Q: What does r2SCAN give for trigonal AuAgBr6 in P312, #149 (remark: doubtful)?
A: The theoretical electronic band gap is 0.00 eV.

Q: What does r2SCAN give for rhombohedral ScZn2SbO6 in R3, #146 (under uniaxial strain of +1.2% in the [0001] direction)?
A: The lowest Γ-point phonon frequency excluding acoustic modes (imaginary reported as negative) is 98.95 cm⁻¹, the average high-frequency dielectric constant is 4.226, the orientationally averaged refractive index in the long-wavelength limit is 2.056 and the Δn (ne − no) is -0.020.

Q: What does CHGNet 0.3.0 (machine-learned potential) give for tetragonal SrCoCu2O4 in P4/mmm, #123 (remark: without LO-TO splitting)?
A: The ω_max(Γ) is 558 cm⁻¹.

Q: What does MACE-MPA-0 (machine-learned potential) give for tetragonal La4Pt3O8 in I4/mmm, #139?
A: The elastic constant C44 is 4.54 GPa and the ν (Hill average) is 0.412.